{"formula": "Te2Se", "sg": "P1", "xc": "vdW-DF-cx", "highest Γ-point phonon frequency of the simulation cell [cm^-1]": 156.0, "alloy formation energy referenced to the P3121 phases of tellurium and selenium [meV per atom]": -29.78}
{"formula": "Ba2MnO3", "sg": "C2/c", "case": "(001) face, 19.0 Å thick film", "xc": "DFT (PBE)", "remark": "not the ground state", "surface formation energy [J/m2]": 0.59}
{"formula": "Mg2SnSiN4", "sg": "I-4", "case": "(100) surface, 9.4 Å film", "xc": "hybrid DFT (HSE06)", "conduction band minimum below the vacuum level [eV]": 5.09}
{"formula": "Hf2Ti4SiGeO16", "sg": "I222", "xc": "RPBE", "remark": "doubtful: it includes the strain energy of another functional's geometry", "mixing energy relative to HfTi2GeO8 and HfTi2SiO8 in the C222 structure [meV per atom]": -0.438}
{"formula": "InI", "case": "sheet", "xc": "DFT (LDA)", "conduction band minimum below the vacuum level [eV]": 2.98}
{"formula": "HfO2", "sg": "Pbca", "case": "(001) surface, 5.1 Å film", "xc": "DFT (PBE)", "calculated bandgap [eV]": 3.27, "expt.": "bulk HfO2 (amorphous): band gap 5.7 eV (electron energy loss spectroscopy)"}
{"formula": "TiGe2O6", "sg": "C2", "xc": "DFT (PBEsol)", "a [Å]": 9.522, "b-axis length [Å]": 4.987, "c-axis lattice parameter [Å]": 5.778, "volumetric mass density [g/cc]": 3.500, "mean nearest-neighbour (NN) spacing [Å]": 1.754, "lattice angle β of the conventional cell [°]": 91.48}
{"formula": "Sn3S2Se4", "case": "two-dimensional (2D) nanosheet", "xc": "DFT (PBEsol)", "conduction band minimum below the vacuum level [eV]": 5.27}
{"formula": "Sn3SeTe2", "sg": "P-3m1", "case": "(10-10) face, 15.1 Å thick film", "xc": "DFT (r2SCAN)", "IP [eV]": 4.27}
{"formula": "Pb2SSe", "sg": "P4/nmm", "case": "(100) surface, 6.4 Å film", "xc": "HSE06@PBE", "IP [eV]": 4.89}
{"formula": "ScTaGa2As2", "sg": "F222", "case": "(110) face, 6.6 Å thick film", "xc": "DFT (PBEsol)", "mean nearest-neighbour (NN) spacing [Å]": 2.589, "film thickness (nucleus to nucleus) [Å]": 6.974, "shortest interatomic distance d_min [Å]": 2.497}
{"formula": "WTaS3Se", "sg": "P3m1", "case": "neutral Cu interstitial, 36-atom cell, from the pure elements", "xc": "PET-MAD-S 1.6 (machine-learned potential)", "remark": "doubtful: it includes the strain energy of another functional's geometry", "defect formation energy [eV]": 0.97}
{"formula": "TaNb2CN2", "sg": "Imm2", "case": "(010) face, 6.6 Å thick film", "xc": "DFT (PBEsol)", "mean density of states in a window of roughly ±0.2 eV centred on EF [states/eV per atom]": 0.548}
{"formula": "zinc-blende magnesium selenide", "sg": "F-43m", "case": "(110) face, 4.2 Å thick film", "xc": "DFT (r2SCAN)", "conduction band minimum below the vacuum level [eV]": 3.01}
{"formula": "CuBiTeSe", "sg": "Pmc2_1", "case": "(010) face, 13.1 Å thick film", "xc": "PW91", "remark": "doubtful: it includes the strain energy of another functional's geometry", "surface formation energy [J/m2]": 0.14}
{"formula": "ZrTaB4", "sg": "P6/mmm", "case": "neutral Ta vacancy, 24-atom cell", "xc": "DFT (LDA)", "mean density of states in a window of roughly ±0.4 eV centred on EF [states/eV per atom]": 0.131}
{"formula": "thortveitite-type indium germanate", "sg": "C2/m", "case": "Ga dopant on a Ge site (GaGe), 1/6 substitution", "xc": "DFT (PBEsol)", "a [Å]": 6.558, "b-axis length [Å]": 8.955, "c-axis lattice parameter [Å]": 4.993, "⟨dNN⟩ (dopant site, 4-fold coordination) [Å]": 1.835, "atomic volume change ΔΩ/Ω0 [%]": 0.565}
{"formula": "Si5CGe4", "sg": "Imm2", "case": "(100) surface, 3.7 Å film", "xc": "PBEsol0", "IP [eV]": 5.76}
{"formula": "Ge4SSeTe2", "sg": "Cm", "case": "(010) face, 10.0 Å thick film", "xc": "DFT (r2SCAN)", "calculated smallest valence-to-conduction band gap at the same k-point [eV]": 0.878}
{"formula": "RuIrSi4", "sg": "R-3m", "xc": "DFT (PBE)", "a [Å]": 4.030, "c-axis lattice parameter [Å]": 19.77, "volumetric mass density [g/cc]": 7.266, "mean nearest-neighbour (NN) spacing [Å]": 2.459, "shortest interatomic distance d_min [Å]": 2.451}
{"formula": "In5P3As2", "sg": "Imm2", "xc": "PET-OMat-S (machine-learned potential)", "volume per atom [A^3/atom]": 27.7}
{"formula": "body-centered cubic tungsten", "case": "(111) face, 5.5 Å thick film", "xc": "DFT (PBEsol)", "surface formation energy [J/m2]": 3.91, "expt.": "W (Im-3m): mean surface energy 2.9 J/m²"}
{"formula": "boron nitride", "sg": "P-6m2", "case": "two-dimensional (2D) nanosheet, 1L", "xc": "AM05", "IP [eV]": 5.94}
{"formula": "Ta2NbC3", "sg": "I4/mmm", "case": "neutral C vacancy (next to 1 Nb and 5 Ta), 30-atom cell, from the pure elements", "xc": "PET-OMat-S (machine-learned potential)", "defect formation energy [eV]": 0.24}
{"formula": "VPt2Si3", "sg": "Pmc2_1", "case": "neutral Pt vacancy (Vac_Pt) (next to 2 Pt, 5 Si and 3 V), 24-atom simulation cell", "xc": "DFT (LDA)", "average outward relaxation of the first-neighbor shell around the defect [Å]": -0.059, "maximum displacement of a host atom from its unrelaxed position [Å]": 0.182}
{"formula": "Y2Bi2Se3Te3", "sg": "Cm", "case": "two-dimensional (2D) nanosheet, 2L", "xc": "PBE0@PBE", "remark": "doubtful", "conduction band minimum below the vacuum level [eV]": 3.27}
{"formula": "barium zinc fluoride", "sg": "Cmc2_1", "case": "(010) face, 14.6 Å thick film", "xc": "DFT (r2SCAN)", "surface formation energy [J/m2]": 0.35}
{"formula": "half-Heusler ScAuSn", "sg": "F-43m", "case": "(110) face, 6.8 Å thick film", "xc": "DFT (PBE)", "work function [eV]": 4.41}
{"formula": "zinc telluride", "sg": "F-43m", "case": "(110) face, 8.6 Å thick film", "xc": "DFT (PBEsol)", "conduction band minimum below the vacuum level [eV]": 3.32, "expt.": "ZnTe (cubic, F-43m): electron affinity 3.53 eV (298 K)"}
{"formula": "Al3SbAs2", "sg": "P3m1", "xc": "DFT (PBE)", "calculated smallest valence-to-conduction band gap at the same k-point [eV]": 0.575}
{"formula": "FeCoNi", "sg": "I4mm", "case": "(100) face, 6.1 Å thick film", "xc": "DFT (PBEsol)", "work function [eV]": 4.46}
{"formula": "In3Al2P5", "sg": "R3m", "case": "(11-20) face, 8.1 Å thick film", "xc": "PET-OMat-S (machine-learned potential)", "surface formation energy [J/m2]": 0.62}